We ran r2SCAN meta-GGA on an additional rhodium atom in the amorphous ZrSiO4 matrix (charge state +2, averaged over the lowest-energy site in each cell) (remark: a learned potential made the glass) and found that its Bader partial charge of rhodium is 1.08 e and its net spin magnetization is 1 Bohr magnetons.
When nickel impurity atoms dissolved in ZrC in Fm-3m (rich limits from the elemental reference phases or the onset of spontaneous vacancy formation, neglecting secondary compound phases) is calculated with PBEsol on r2SCAN geometries (remark: the same calculation in r2SCAN missed its lab check; this route is in doubt), the activation energy for Zr-vacancy-mediated diffusion at equilibrium under Zr-rich conditions, referenced to the most stable site is 12.48 eV and the equilibrium activation energy for diffusion by the Zr vacancy mechanism, relative to its most stable site (C-rich limit) is 9.57 eV.
When an ordered monolayer of the alcohol C18H38O (R-OH → RO* + ½ H2, R = octadecyl) on clean RuAl(110) surface (coverage 3.19 molecules nm⁻², 2 per surface cell) is calculated with optB88-vdW on rev-vdW-DF2 geometries (remark: not checked against measurements; r2SCAN+rVV10's magnetism here may be an artefact), the reaction energy per molecule relative to the uncoated surface and gas-phase molecules (negative = favorable) is -3.12 eV.
We ran ωB97M-V//ωB97X-D3(BJ) on the gas-phase protolysis PtF6 + CH3CH2OH → Pt(CH3CH2O)F5 + HF (remark: this method missed its lab check on activation energies; strong spin-orbit coupling is left out) and found that its ΔHTS (T = 298 K, triplet, step 1/2, rel. to separated reactants) is -76.3 kJ/mol.
When a Cl atom (bonded to Cl) of intact adsorbed Cl2 on HfO2(001) (monoclinic, hydroxylated, bridging OH at 7.6 nm⁻²) (at a coverage of 0.95/nm²) is calculated with HSE06 ΔSCF on r2SCAN+rVV10 geometries (remark: its lab check passed, but had no case like this; less sure, as electrons probably drifted into a level that the hole pulls down), the BE(Cl 2p3/2) relative to E_vac of the surface prior to adsorption (single-line experimental calibration) is 204.83 eV.
When one B atom captured by the Al monovacancy in V2AlC in P63/mmc (B with 6 V and 6 Al neighbors, incl. vacancy formation, μ_B from α-rhombohedral B, μ_Al from pure Al) is calculated with PBEsol on rescaled r2SCAN geometries (remark: not checked against measurements), the E_sol (no ZPE) is 2.10 eV.
When the etch step (*Ge)3GeBr + H2O(g) → (*Ge)3Ge(OH) + HBr(g) (H2O replacing Br) on Ge(111) whose top-layer Ge atoms each carry one Br (surface area of 1.25 nm² per cell) is calculated with HSE06-D3(BJ)//r2SCAN+rVV10 (remark: not checked against measurements), the initial-state adsorption energy E_ads (negative values indicate binding) is -0.14 eV, the energy of reaction between the separated reactants and the separated products is 0.86 eV, the ΔE_rxn (separated reactants → adsorbed products, before desorption) is 0.50 eV and the product desorption energy is 0.36 eV.
We ran HSE06 on r2SCAN+rVV10 geometries on beryllium- and titanium-codoped wurtzite GaN, with 12.5% and 12.5% of cation sites occupied, respectively (zero stress, one Ga36Be6Ti6N48 SQS supercell, coherent switching path through the planar layered-hexagonal structure) (remark: not checked against measurements) and found that its energy barrier to polarisation reversal, ΔEb is 339.3 meV per formula unit.